Computed values

InGaZnO4 (amorphous, quench rate = 3 K/ps), O atom (bonded to 3 In and 1 Ga at 1.80 to 2.38 Å), defect-free, quenched sample 3 | r2SCAN (remark: such values missed their lab check; a learned potential made the glass) | ¹⁷O quadrupolar coupling constant C_Q -3.24 MHz | quadrupolar asymmetry 0.55
methylated amorphous SiO2 as a model for SiOCH, with 2.8 Si–CH3 nm⁻² and 1.4 OH nm⁻², reaction O-H* + AlCl3 → O-AlCl2* + HCl, 1.45 nm² cell, gas at 10 Pa | transition-state theory on rev-vdW-DF2//r2SCAN+rVV10 (remark: this method missed its lab check on sticking probabilities; a lower path may exist; one patch of a glass that a learned potential made; the slab may have a lower form) | Arrhenius activation energy of the surface reaction starting from the adsorbed state at 250 °C 0.56 eV | log10 of the rate constant from the adsorbed state in s⁻¹ at 250 °C 7.4 | log10(k_−1/s⁻¹) for the reverse step at 250 °C 11.9 | log10 of the reaction probability at 250 °C 0.0